Simulation summary

r²SCAN+rVV10 gives a Zn-on-Cu substitution (4-fold site) in Cu₃Ba₂O₅ [C2/m] (1 in 15) an average DOS within approximately ±0.4 eV of the Fermi level of 0.280 states/eV per atom.
DFT (PBEsol) predicts that CuZrSc₄ [P4/mmm] has an average DOS within approximately ±0.4 eV of the Fermi level of 1.333 states/eV per atom.
optB88-vdW gives As substituting for Sn in RuSn2 [I4/mcm] (1 in 16) an average DOS within approximately ±0.4 eV of the Fermi level of 0.612 states/eV per atom.
vdW-DF2 gives a vanadium-on-Zr substitution in Ga₅IrZr [P4/mmm] (1 in 4) an average DOS within approximately ±0.4 eV of the Fermi level of 0.445 states/eV per atom, a spin polarisation in the vicinity of the Fermi level of 14.75 %, a total spin moment per cell of 2.026 Bohr magnetons and a maximum atom-resolved spin moment of 2.017 Bohr magnetons.
r2SCAN meta-GGA gives a neutral Pt vacancy defect (next to 8 Al and 2 Cu) in Al₈CuPt₂Ru [P422] (24-atom cell) an average DOS within approximately ±0.4 eV of the Fermi level of 0.403 states/eV per atom.
DFT (PBEsol) gives a neutral Te antisite on the S site in La₈AsTe₄S₃ [R3̄m] (32-atom cell) an average DOS within approximately ±0.4 eV of the Fermi level of 0.496 states/eV per atom.
GFN1-xTB (tight binding) gives a Si-on-B substitution (next to 4 N) in B₅N₄As [Imm2] (1 in 25) an average DOS within approximately ±0.4 eV of the Fermi level of 0.096 states/eV per atom.
DFT (PBEsol) predicts that a neutral Al vacancy defect (10-fold site) in Al₄CuIr₂ [R3̄m] (49-atom cell) has an average DOS within approximately ±0.4 eV of the Fermi level of 0.255 states/eV per atom.
HISS gives an As-on-S substitution in EuRbS₂ [R3̄m] (1 in 14) (remark: doubtful: the run may have ended in a false, metastable or unconverged electronic or spin state) an average DOS within approximately ±0.4 eV of the Fermi level of 0.102 states/eV per atom and a spin polarisation in the vicinity of the Fermi level of 99.88 %.
DFT (PBEsol) gives a P-on-Bi substitution (site 2 of 2) in Bi₅Ba₈Te [I4̄] (1 in 10) an average DOS within approximately ±0.4 eV of the Fermi level of 0.656 states/eV per atom.
HSE06+D3(BJ) predicts that a Nb-on-Hf substitution (6-fold site) in TaHf₂S₅Te [P3m1] (1 in 8) has an average DOS within approximately ±0.4 eV of the Fermi level of 0.326 states/eV per atom.
vdW-DF3-opt2 predicts that V₃Ti₂Si₄ [P2₁/c] has an average DOS within approximately ±0.4 eV of the Fermi level of 0.551 states/eV per atom.
DFT (PBEsol) gives S substituting for B in AlB2-type NbB2 [P6/mmm] (1 in 16) an average DOS within approximately ±0.4 eV of the Fermi level of 0.403 states/eV per atom.
DFT (PBEsol) gives a Ga-on-Ge substitution in Ti₃Ge [Pm3̄n] (1 in 8) an average DOS within approximately ±0.4 eV of the Fermi level of 1.382 states/eV per atom.
r2SCAN meta-GGA predicts that Hf4ZnInC2 [P-6m2] has an average DOS within approximately ±0.4 eV of the Fermi level of 0.441 states/eV per atom.
r2SCAN meta-GGA gives a neutral Nb vacancy defect in Al₄Nb₂La [I4/mmm] (28-atom cell) an average DOS within approximately ±0.4 eV of the Fermi level of 0.636 states/eV per atom.
HISS predicts that the neutral O interstitial in Mo₂Si [I4/mcm] (24-atom cell) has an average DOS within approximately ±0.4 eV of the Fermi level of 0.442 states/eV per atom.
HSE06 hybrid DFT predicts that Cu substituting for Ni in MgTiNi4 [F-43m] (1 in 16) has an average DOS within approximately ±0.4 eV of the Fermi level of 0.533 states/eV per atom.
HSE06 hybrid DFT predicts that Al₆PtNi₃Ru₂ [P4/mmm] has an average DOS within approximately ±0.4 eV of the Fermi level of 0.231 states/eV per atom.
SOGGA gives Ti2CoAl3 [P63/mmc] an average DOS within approximately ±0.4 eV of the Fermi level of 0.966 states/eV per atom, a spin polarisation in the vicinity of the Fermi level of 2.23 % and a maximum atom-resolved spin moment of 0.465 Bohr magnetons.
HSEsol gives Pd₄ScLa₂Si₃ [C222] an average DOS within approximately ±0.4 eV of the Fermi level of 0.484 states/eV per atom.
r2SCAN meta-GGA predicts that an Au-on-Ag substitution in AgMo₇ [C2/m] (1 in 4) has an average DOS within approximately ±0.4 eV of the Fermi level of 0.672 states/eV per atom.
DFT (PBEsol) predicts that Nb substituting for Cr in CrMn2Ni [Fm-3m] (1 in 8) (remark: doubtful) has an average DOS within approximately ±0.4 eV of the Fermi level of 1.049 states/eV per atom, a spin polarisation in the vicinity of the Fermi level of -38.24 %, a total spin moment per cell of 33.74 Bohr magnetons and a maximum atom-resolved spin moment of 2.462 Bohr magnetons.
HSE06 hybrid DFT predicts that a Pd-on-Ni substitution (5-fold site) in Ni₂TiSi₃ [I4/mmm] (1 in 16) has an average DOS within approximately ±0.4 eV of the Fermi level of 0.318 states/eV per atom.